Calculated properties

| Crystal | System | Functional | Remark | Result |
|---|---|---|---|---|
| initially bare TiN(100), after adsorbing 1.4 I per nm² | 0.71 nm² cell | r²SCAN+rVV10 | from a provisional projection | mean ICOHP in the starting surface of the titanium–nitrogen back bonds that remain intact, surface Ti subsequently bonded to 1 added I -3.52 eV; final-state average ICOHP of the unbroken back bonds to N of surface Ti atoms having 1 added I neighbours -3.15 eV |
| HF-dosed β-Si<sub>3</sub>N<sub>4</sub>(10-10) with 4.5 nm⁻² NH<sub>2</sub> and 4.5 nm⁻² NH, at HF coverage 4.5 nm⁻² | 1.32 nm^2 surface supercell | r²SCAN+rVV10 | from a provisional projection | mean ICOHP in the starting surface of the silicon–nitrogen back bonds that remain intact, surface Si subsequently bonded to 1 added F -8.15 eV; final-state average ICOHP of the unbroken back bonds to N of surface Si atoms having 1 added F neighbours -8.48 eV |